DFT results

[BEEF-vdW] monoclinic Sc4As2Se3 in C2/m (remark: doubtful: the gap is so narrow that the bands may be inverted): hole mass (harmonic mean over directions) = 0.417 m_e
[MS2] ScInSe2O8 in P-3m1: calculated band gap = 2.8 eV
[PET-OMat-S (machine-learned potential)] cubic NpSe in Fm-3m (remark: without LO-TO splitting): highest zone-center phonon frequency = 185 cm⁻¹
[GFN1-xTB (tight binding)] orthorhombic Si2C3 in Imm2, at p = 2 GPa: density of states within about 0.2 eV of the Fermi level = 0.200 states/eV per atom